Computed values

Calculations on a (11-20)-oriented TaNbCN surface (R3m, no. 160) (d_slab = 6.3 Å) with GGA-PBEsol yield a density of states within about 0.2 eV of the Fermi energy of 0.553 states/eV per atom.
With BLYP, we obtain for PbCdTe2 (R-3m, no. 166) (remark: doubtful) a density of states within about 0.2 eV of the Fermi energy of 0.097 states/eV per atom.
Calculations on a (0 1 0)-oriented CoNiGeSi surface (Pmc21, no. 26) (d_slab = 17.5 Å) with GGA-PBEsol yield a density of states within about 0.2 eV of the Fermi energy of 0.355 states/eV per atom.
Calculations on the (010) surface of SrCuFeO3 (Amm2) (5.9 Å film) with GGA-PBEsol yield a density of states within about 0.2 eV of the Fermi energy of 0.433 states/eV per atom, a degree of spin polarisation around EF of -51.46 % and a largest on-site spin moment of 2.661 Bohr magnetons.